{"formula": "Hf2Ta2Al3", "sg": "P6/mmm", "xc": "SCAN", "electronic DOS in a window of about ±0.2 eV centered on the Fermi energy [states/eV per atom]": 0.632}